Simulation summary

With an independent-particle absorption spectrum (r²SCAN, shifted to HSE06's gap), we obtain for alpha-cristobalite GeO2 (#92) a calculated height of the onset of absorption above the band gap of 0.45 eV, a birefringence at 589 nm of 0.032 and a refractive index at 589 nm of 1.66. In the lab, GeO2 (amorphous) shows a refractive index of 1.607 (at 589 nm). In the lab, GeO2 (hexagonal, P3121) shows a size of the birefringence of 0.04.

With an independent-particle absorption spectrum (r²SCAN, shifted to HSE06's gap), we obtain for CrBaO4 (#62) (gap: HSE06, wavelength: 589, thickness: 500) a calculated height of the onset of absorption above the band gap of 0.02 eV, a refractive index at 589 nm of 2.09 and a birefringence at 589 nm of 0.044. In experiments on it, the refractive index is 1.96 (hashemite, at 589 nm, orthorhombic).

With an independent-particle absorption spectrum (r²SCAN, shifted to HSE06's gap), we obtain for MnBaPF (#129) (gap: HSE06, wavelength: 248, thickness: 500) a calculated height of the onset of absorption above the band gap of 0.01 eV, a refractive index at 248 nm of 2.42 and a birefringence at 248 nm of 0.413.

Calculations on MgK2GeTe4 (#121) with an independent-particle absorption spectrum (r²SCAN+rVV10, shifted to G0W0's gap) yield a calculated height of the onset of absorption above the band gap of 0.79 eV, a birefringence at 589 nm of 0.254 and a refractive index at 589 nm of 2.67.

With an independent-particle absorption spectrum (r²SCAN, shifted to HSE06's gap), we obtain for orthorhombic In2Ba2O5 a calculated height of the onset of absorption above the band gap of 0.80 eV, a birefringence at 589 nm of 0.094 and a refractive index at 589 nm of 2.06.

Calculations on Al2SiTe (#122) with an independent-particle absorption spectrum (r²SCAN+rVV10, shifted to HSE06's gap) yield a calculated height of the onset of absorption above the band gap of 0.95 eV, a birefringence at 589 nm of 0.009 and a refractive index at 589 nm of 3.50.

Calculations on CuPt-ordered AlGaAs2 with an independent-particle absorption spectrum (r²SCAN, shifted to HSE06's gap) yield a calculated height of the onset of absorption above the band gap of 0.06 eV, a birefringence at 589 nm of 0.031 and a refractive index at 589 nm of 3.41.

Calculations on tetradymite-type Sb2Te2Se with an independent-particle absorption spectrum (r²SCAN+D4, shifted to HSE06's gap) yield a calculated height of the onset of absorption above the band gap of 0.36 eV, a birefringence at 589 nm of 1.444 and a refractive index at 589 nm of 5.71.

With an independent-particle absorption spectrum (r²SCAN+U, shifted to HSE06's gap), we obtain for MnGeF6 (#225) (gap: HSE06, wavelength: 193, thickness: 500) a calculated height of the onset of absorption above the band gap of 0.76 eV, a refractive index at 193 nm of 1.61 and a birefringence at 193 nm of 0.136.

Calculations on ZnGa2GeN4 (Pmn21) with an independent-particle absorption spectrum (r²SCAN, shifted to HSE06's gap) yield a calculated height of the onset of absorption above the band gap of 0.03 eV, a birefringence at 589 nm of 0.024 and a refractive index at 589 nm of 2.27.

Calculations on AlLuO3 perovskite with an independent-particle absorption spectrum (r²SCAN, shifted to HSE06's gap) yield a calculated height of the onset of absorption above the band gap of 0.05 eV, a birefringence at 589 nm of 0.032 and a refractive index at 589 nm of 1.94. Experiment gives AlLuO3 (Pnma) a refractive index of 1.94 (single crystal, at 365 nm, Ce-activated).

With an independent-particle absorption spectrum (r²SCAN, shifted to HSE06's gap), we obtain for ZnBa2As2 (#72) a calculated height of the onset of absorption above the band gap of 0.23 eV, a birefringence at 589 nm of 0.321 and a refractive index at 589 nm of 3.71.

Calculations on Fe8CoZn3O16 (#8) (gap: own, wavelength: 589, thickness: 50) with r²SCAN+U yield a calculated height of the onset of absorption above the band gap of 0.61 eV, a calculated Kane energy of the transition across the least direct gap of 0.00 eV, a refractive index at 589 nm of 2.57 and a birefringence at 589 nm of 0.076.

With an independent-particle absorption spectrum (r²SCAN, shifted to HSE06's gap), we obtain for orthorhombic MgSiN2 (Pna21) a calculated height of the onset of absorption above the band gap of 0.61 eV, a birefringence at 589 nm of 0.021 and a refractive index at 589 nm of 2.00.

With an independent-particle absorption spectrum (r²SCAN, shifted to HSE06's gap), we obtain for Al2CuAsSe2 (#119) a calculated height of the onset of absorption above the band gap of 0.12 eV.

With an independent-particle absorption spectrum (r²SCAN, shifted to HSE06's gap), we obtain for InMgAgSe3 (#8) a calculated height of the onset of absorption above the band gap of 0.19 eV, a birefringence at 589 nm of 0.152 and a refractive index at 589 nm of 2.71.

Calculations on Sn2TiO4 (#135) (gap: HSE06, wavelength: 589, thickness: 500) with an independent-particle absorption spectrum (r²SCAN, shifted to HSE06's gap) yield a calculated height of the onset of absorption above the band gap of 0.05 eV, a refractive index at 589 nm of 2.69 and a birefringence at 589 nm of 0.027.

With an independent-particle absorption spectrum (r²SCAN, shifted to HSE06's gap), we obtain for TaPaO5 (#15) a calculated height of the onset of absorption above the band gap of 0.34 eV, a birefringence at 589 nm of 0.134 and a refractive index at 589 nm of 2.16.

Calculations on W3In2O12 (#60) with an independent-particle absorption spectrum (r²SCAN, shifted to HSE06's gap) yield a calculated height of the onset of absorption above the band gap of 0.10 eV, a birefringence at 589 nm of 0.007 and a refractive index at 589 nm of 1.77.

With an independent-particle absorption spectrum (r²SCAN, shifted to HSE06's gap), we obtain for Sb2S3 (#62) a calculated height of the onset of absorption above the band gap of 0.20 eV, a birefringence at 589 nm of 0.965 and a refractive index at 589 nm of 4.47. When Sb2S3 (Pnma) is measured, the size of the birefringence is 0.37 (stibnite, single crystal, at 431 nm, difference of two measured principal indices) and the refractive index is 4.49 (stibnite, at 589.3 nm, lower of two directional values).

Calculations on ZnCu2SiTe3S (#8) with an independent-particle absorption spectrum (r²SCAN, shifted to HSE06's gap) yield a calculated height of the onset of absorption above the band gap of 0.35 eV, a birefringence at 589 nm of 0.534 and a refractive index at 589 nm of 3.40.

With an independent-particle absorption spectrum (r²SCAN, shifted to HSE06's gap), we obtain for Ag3SbO4 (#91) (gap: HSE06, wavelength: 589, thickness: 500) a calculated height of the onset of absorption above the band gap of 0.48 eV, a refractive index at 589 nm of 2.55 and a birefringence at 589 nm of 0.042.

With an independent-particle absorption spectrum (r²SCAN, shifted to HSE06's gap), we obtain for SnMgBi2O6 (#146) (gap: HSE06, wavelength: 589, thickness: 500) a calculated height of the onset of absorption above the band gap of 0.22 eV, a refractive index at 589 nm of 2.28 and a birefringence at 589 nm of 0.048.

With an independent-particle absorption spectrum (r²SCAN, shifted to r²SCAN+rVV10's gap), we obtain for Hg2P3Cl (#15) (gap: own, wavelength: 1550, thickness: 500) a calculated height of the onset of absorption above the band gap of 0.54 eV, a refractive index at 1550 nm of 3.31 and a birefringence at 1550 nm of 0.177.